Calculated properties

Task: estimate the TASK on r2SCAN geometries result for diamond (Fd-3m) with Al on 0.781% of the C sites (1.4×10²¹ cm⁻³) (periodic array of neutral dopants, at the undoped r2SCAN lattice, no spin-orbit coupling) (remark: not checked against measurements; its carriers are neither clearly free nor bound).
Answer: mag. moment/dopant 0.23 μ_B, μ(Al) 0.02 μ_B and spin moment on the atoms adjacent to Al 0.07 μ_B

Task: estimate the DFT (r2SCAN) result for the recoil ejection of HfF5 from the surface of rearranged form of fluorinated monoclinic HfO2(-111), with F, then modified (O replaced by 2 F: 1.5 per nm²) (kick along the outward normal to the group HfF5 as a whole with ligands that it shared with its neighbours, which has 2 Hf-O, 1 Hf-F and 5 F-Hf bonds to the surface and whose Hf lies 3.77 Å below the highest atom, 1.31 nm² cell at 0 K).
Answer: pre-kick mean Hf-O bond length to the surface 2.20 Å, pre-recoil Hf–F bond distance between the kicked species and the surface 2.52 Å, pre-kick mean F-Hf bond length to the surface 2.20 Å, group-internal mean Hf–F bond length, pre-kick 2.08 Å, initial net Bader charge of the group -0.77 e and q_Bader of the kicked Hf (before the kick) 2.77 e

Task: estimate the DFT-LDA result for tetragonal (P42/nmc) ZrO2 co-doped with 6.25 at.% Y and 6.25 at.% V (cation basis) (stress-free, one quasi-random Zr28Y2V2O64 cell) (remark: not checked against measurements).
Answer: shortest lattice parameter of the pseudocubic cell 5.035 Å, intermediate pseudocubic lattice parameter 5.085 Å and longest pseudocubic lattice parameter 5.089 Å

Q: What does HSE06 on r2SCAN+rVV10 geometries give for AlN:Be,Sn (25 and 25 cat%, respectively), layered hexagonal structure with the layers fixed flat (stress-free, one quasi-random Al24Be12Sn12N48 cell) (remark: not checked against measurements)?
A: The highest occupied level relative to that of the wurtzite phase, aligned at the anions is 1.39 eV and the conduction band minimum relative to that of the wurtzite phase, anion-aligned is 0.11 eV.

Q: What does hybrid DFT (HSE06) give for Si-site Cd in alpha-quartz silica (charge -1, spin 1/2, about C1 symmetry, nucleus: O with 1 Si at 1.57 Å and 1 Cd at 2.05 Å, 2.97 Å from the atom with the most spin)?
A: The ¹⁷O Fermi contact term is -7.05 MHz, the electron–nuclear dipolar coupling constant T for ¹⁷O (A∥ = A_iso + 2T) is -5.26 MHz, the Voronoi spin population of the atom is 0.029 electrons, the s-orbital spin population in the atom's PAW sphere is 0.001 electrons and the p contribution to the site's PAW-sphere spin magnetisation is 0.026 electrons.

Task: estimate the rev-vdW-DF2 result for an ordered monolayer of the aminosilane C16H37NSi (O-H* + R-SiMe2(NMe2) → O-SiMe2R* + HNMe2, R = dodecyl) on hydroxylated wurtzite ZnO(0001), with 5.6 bridging OH per nm² (2.22 molecules per nm², 2 per cell) (remark: this kind of calculation missed its lab check; the polar slab has an unscreened field; such changes were mostly too negative).
Answer: vacuum level shift ΔE_vac on coating, excluding band bending 0.64 eV

Q: What does DFT (r2SCAN) give for Cl bound to the Rh vacancy in rhodium silicide (RhSi) (Pnma) (Cl next to 4 Si and 1 Rh, including the vacancy's formation, Cl taken from Cl2 gas, removed Rh referred to the pure element) (remark: not checked against measurements)?
A: The E_sol (no ZPE) is 4.14 eV and the ZPE-corrected solution energy is 4.18 eV.

Q: What does a mean-field microkinetic model on rev-vdW-DF2 (worse than guessing on published processes) give for the thermal Ni(tmeda)Cl2/N2H4 ALD process for Ni on Ni(111) (doses: 10 Pa for 2 s then 100 Pa for 10 s, with 5 s purges, tmeda: tetramethylethylenediamine) (remark: this model missed its lab check; the model has no sink for the precursor's carbon, so any that stays limits growth; saturation is unsure, as dense layers rebuild the surface; the film may be impure)?
A: The lower bound of the atomic layer deposition temperature window, scanned over 50–400 °C is 300 °C.

Task: estimate the DFT (r2SCAN) result for Al-site Bi in alpha-aluminum fluoride (R-3c).
Answer: Bader charge on Bi for defect charge state q = +2 3.08 e, Bader charge on Bi for defect charge state q = +1 2.65 e, Bader charge on Bi for defect charge state q = 0 2.34 e, Bader charge on Bi for defect charge state q = -1 1.68 e and Bader charge on Bi for defect charge state q = -2 1.03 e

Task: estimate the DFT-LDA result for wurtzite-type MgO supercell (16 f.u.) with 8 Be substituting for Mg (one quasi-random cell, stress-free) (remark: not checked against measurements; the rock-salt cell is probably only metastable; the rock-salt cell is far from its ideal form; the wurtzite cell's phonons weren't tested).
Answer: relative energy with respect to the NaCl-type structure -53.0 meV per formula unit

Q: What does r2SCAN+rVV10 give for a top Al atom (originally bonded to 3 O) carrying 3 Cl and 2 THF (the surface has 3 H on its O atoms) on bare α-Al2O3(0001) (1.37 nm² cell) (remark: a state may be metastable; crowded by its periodic images)?
A: The q_Bader(Al) is 2.54 e, the summed ligand Bader charge is -2.52 e, the outward displacement of the Al atom is 2.44 Å, the smallest bond length linking the aluminum atom to the surface is 1.88 Å and the number of remaining Al–surface bonds is 1.

Q: What does ωB97M-V//ωB97X-D3(BJ) give for the gas-phase dissociation SeMe(NHtBu) → SeMe + NHtBu (remark: not checked against measurements)?
A: The bond strength (BDE, 0 K) is 2.26 eV.

Q: What does DFT (PBEsol) give for the band of the antisymmetric Zr-O stretch of OH bonded to In and Zr (mixed with the bend of OH bonded to In and Zr; one mode per cell) at the reacting site after the step O-ZrCl3* + H2O → O-ZrCl2(OH)* + HCl (earlier: ZrCl4 binds at O-H and loses Cl as HCl) on amorphous InGaZnO4 with 6.9 OH per nm² (1.2 nm² cell) (remark: one small patch, and a learned potential made the glass; other bonds also changed, which the equation doesn't show; the product may have lower forms)?
A: The average length of the stretching bonds is 2.118 Å.

Q: What does HISS give for Hf-site Ge in ordered Hf0.5Zr0.5O2 (Pc) (net spin 1 μB at charge +1 and 0 μB at charge 0) (remark: such values missed their lab check)?
A: The Franck–Condon energy EFC in final charge state +1, from the ground-state geometry of initial charge state 0 is 1.51 eV, the mean number of phonons emitted (Huang–Rhys factor) on relaxing in charge state +1 from the charge 0 geometry is 45, the effective vibrational energy ħΩ of the charge +1 state along the +1/0 configuration coordinate is 29 meV, the Franck–Condon energy EFC in final charge state 0, from the ground-state geometry of initial charge state +1 is 1.60 eV, the mean number of phonons emitted (Huang–Rhys factor) on relaxing in charge state 0 from the charge +1 geometry is 49 and the effective vibrational energy ħΩ of the charge 0 state along the +1/0 configuration coordinate is 29 meV.

Q: What does DFT (r2SCAN) give for GaN (P63mc) with P on 2.78% of the N sites (1.2×10²¹ cm⁻³) (periodic array of neutral dopants, at the undoped r2SCAN lattice, no spin-orbit coupling) (remark: not checked against measurements)?
A: The scattering potential of the dopant for conduction electrons (product of cell volume and r.m.s. matrix element, wave vector change 0.61 Å⁻¹, 1.21 eV from the band edge) is 22 eV Å³.

Q: What does r2SCAN molecular dynamics give for the recoil ejection of Cl from the surface of (111) surface of aluminum, initially bare, with 1.2 chlorine atoms added per square nanometer (kick along the outward normal to the Cl atom, which has 1 Cl-Al bond to the surface and is outermost, 0.83 nm² cell at 0 K) (remark: not checked against measurements)?
A: The estimated residual outward kinetic energy of Cl after escape, for a recoil energy of 5.257 eV is 1.04 eV.

Task: estimate the DFT (r2SCAN) result for As grain-boundary diffusion in the Σ = 11 (113)[1-10] symmetric tilt GB of FCC Rh (remark: this method missed its lab check).
Answer: migration energy of the substitutional arsenic–rhodium vacancy complex along [1-10] 1.26 eV, migration energy of the substitutional arsenic–rhodium vacancy complex along [33-2] 1.54 eV, Em^[1-10] (As interstitial/interstitialcy) 2.02 eV and Em^[33-2] (As interstitial/interstitialcy) 2.12 eV

Q: What does r2SCAN with semicore states give for the 48 Zn atoms in non-crystalline In-Zn oxide of metal composition In:Zn = 1:2 (defect-free, quenched sample 5) (remark: such values missed their lab check; a learned potential made the glass)?
A: The mean absolute ⁶⁷Zn quadrupolar coupling constant C_Q over all sites is 20.0 MHz, the ⁶⁷Zn QCC C_Q (mean magnitude over the 42 atoms with oxygen coordination number 4) is 20.2 MHz and the ⁶⁷Zn QCC C_Q (mean magnitude over the 6 atoms with oxygen coordination number 5) is 18.7 MHz.

Task: estimate the HSE06 ΔSCF on r2SCAN geometries result for Au on Si's site in zinc-blende SiGe (F-43m) (an ordered alloy, charge -1, atom: Ge with 3 Si at 2.35 to 2.39 Å and 1 Au at 2.44 Å, 2.4 Å from the defect) (remark: such values missed their lab check; the ground state's spin is unsure; one k-point can split like atoms by about 0.3 eV).
Answer: Ge 2p BE shift vs. pristine crystal -0.86 eV

Task: estimate the PBEsol on HSE06 geometries result for Zr-site Ge next to an O monovacancy in monoclinic zirconia (charge +1, spin 1/2, on the O site with 3 Zr at a mean 2.09 Å, about C1 symmetry) (remark: this charge is never the stable one).
Answer: sum of Ge atomic spin populations 0.41 electrons, sum of O atomic spin populations 0.51 electrons and sum of Zr atomic spin populations 0.07 electrons

Task: estimate the HSE06 on r2SCAN geometries result for the Fd-3m silicon host with zinc impurities at 3.12% occupancy of the Si site (1.5×10²¹ cm⁻³) (periodic array of neutral dopants, at the undoped r2SCAN lattice, no spin-orbit coupling) (remark: not checked against measurements).
Answer: energy of the VBM above the Fermi level for the undoped host at the same hole concentration, assuming rigid bands 0.602 eV and density of states at EF with the host bands unperturbed and EF shifted to give the same hole concentration 8.6e+21 per eV per cm³

Task: estimate the r2SCAN with half a core hole result for an O atom (neighbours Ga at 1.87 Å (which has 5 O), In at 2.19 Å (5 O), In at 2.19 Å (6 O)) in non-crystalline In-Ga oxide of metal composition In:Ga = 2:1 (defect-free, quenched sample 3, 1 eV broadening, energy scale calibrated to ZnO's measured peak) (remark: not checked against measurements; a learned potential made the glass).
Answer: O K-edge absorption cross section at the 1st of 3 peaks 1.03 Mb, O K-edge XANES peak height (absolute cross section, 2nd of 3 peaks) 0.95 Mb and O K-edge XAS peak height (absolute cross section, 3rd of 3 peaks) 0.98 Mb

Task: estimate the LAK on r2SCAN geometries result for an O atom (bonded to 3 Ga; 2.86 Å from the defect) at interstitial H (charge -1; as H on metal; nearest metals Ga at 1.5 Å, Zn at 2.2 Å, Ga at 2.7 Å, Ga at 3.0 Å and Ga at 3.3 Å) in amorphous Ga-Zn oxide (Ga:Zn = 5:1) (remark: such values missed their lab check; a learned potential made the glass; usually not the lowest form at this charge; includes a lasting rearrangement of the glass).
Answer: ¹⁷O C_Q 6.03 MHz

Task: estimate the HSE06 on r2SCAN+rVV10 geometries result for antipolar orthorhombic Pbca Hf0.5Zr0.5O2 with cation fractions of 6.25% lanthanum and 6.25% tantalum (clamped to the polar phase's (001) plane at -2% biaxial strain, in its own lowest orientation, one quasi-random Hf14Zr14La2Ta2O64 cell) (remark: not checked against measurements).
Answer: E_HOMO − E_HOMO(polar Pca2_1 film), anion-aligned -0.07 eV and lowest unoccupied level relative to that of the polar Pca21 film, aligned at the anions -0.19 eV

Task: estimate the r2SCAN+rVV10 on rev-vdW-DF2 geometries result for an ordered monolayer of the phosphonic acid C11H25O4P (R-PO(OH)2 → RPO3H* + ½ H2, R = 11-hydroxyundecyl) on bare (110)-oriented tantalum surface (3.72 molecules per nm², 2 per cell) (remark: not checked against measurements).
Answer: ΔE_rxn per molecule (vs uncoated surface + gas, negative if favourable) -4.24 eV and work function of the bare surface 5.00 eV

Q: What does PBEsol on rescaled r2SCAN geometries give for an extra B atom in amorphous Al60Ti40 (in one cell, at the highest saddle of the easiest endless path, with nearby atoms Al 2.01, Ti 2.05, Ti 2.17, Al 2.25, Ti 2.31 Å away, without zero-point energy) (remark: not checked against measurements; a learned potential made the glass)?
A: The permeation activation energy per atom, from α-rhombohedral B is 1.12 eV and the diffusion barrier is 2.04 eV.

Q: What does RPBE give for a periodically ordered alloy containing 1 W_Ti per 8 Ti lattice sites in titanium nitride (TiN) (Fm-3m) (neutral Ti7WN8 cell of symmetry Fm-3m, in tension along [100], other stresses relaxed) (remark: not checked against measurements; earlier instabilities weren't tested; the pure host has one before its peak; too small to tell from the k-mesh's error)?
A: The ideal tensile strength change (σ_alloy − σ_host)/σ_host is -0.9 %.

Q: What does ωB97X-D3(BJ) give for the transition state of the gas-phase abstraction Co(acac)2 + O → Co(CH3C(O)CHC(CH2)O)(acac) + OH (sextet path; acac: acetylacetonate)?
A: The magnitude of ν_imag is 1564 cm^-1, the length of the additional Co-O bond between the two reactants is 1.69 Å, the Mayer bond index of the additional Co–O bond joining the two reactants is 1.46, the net Hirshfeld charge on the first reactant moiety is 0.36 e and the net spin population on the first reactant fragment is 4.31.

Task: estimate the ωB97M-V/C-PCM//B3LYP-D4 result for the reaction of H3PO4 with Ga(OH)2(H2O)–PH2 (model compound for GaP) that cleaves the Ga–P linkage in aqueous solution (3 further explicit waters, etchant at 1 mol/L, a path on which the metal first binds the new group) (remark: this method missed its lab check; includes the metal's uptake of water; the metal may hold too few waters).
Answer: ΔG‡(TS2, H transfer) measured from the separated reactants at 25 °C 23.0 kJ/mol

Task: estimate the DD-RSH-CAM result for interstitial Ta in ordered In0.5Al0.5P (P-4m2) (remark: a lower state may be missing; this method missed its lab check on levels).
Answer: ZPL for capture of a valence-band hole (initial charge state +1) 1.23 eV, relaxation energy E_rel (hole capture, initial charge +1) 0.16 eV, avg. phonon energy (h⁺ capture at q = +1) 38 meV, lower bound on the Huang–Rhys factor S for hole capture in charge state +1 4.1, classical nonradiative hole-trapping barrier (defect charge +1 before capture) 1.87 eV and luminescence band maximum for radiative capture of a hole by the defect with charge +1 1.08 eV

Task: estimate the LAK on r2SCAN geometries result for an O atom (bonded to 2 In and 1 Zn at 1.90 to 2.22 Å) in amorphous In-Zn oxide (In:Zn = 5:1) (defect-free, quenched sample 6) (remark: such values missed their lab check; a learned potential made the glass).
Answer: ¹⁷O C_Q 4.24 MHz

Q: What does a mean-field microkinetic model on RPBE//rev-vdW-DF2 (worse than guessing on published processes) give for thermal ALD of RuAl on Al/Ru-terminated RuAl(110) from Ru(acac)2(CO)2, then AlH3(N(CH3)3) (doses: 10 Pa for 2 s then 100 Pa for 10 s, with 5 s purges, acac: acetylacetonate) (remark: this model missed its lab check; the model has no sink for the precursor's carbon, so any that stays limits growth; the cycles deposit an excess of the co-reactant's metal; the co-reactant alone keeps depositing its own metal)?
A: The net GPC (Al, 100 °C) is 1500 atoms/nm² and the net GPC (Ru, 100 °C) is 0.00 atoms/nm².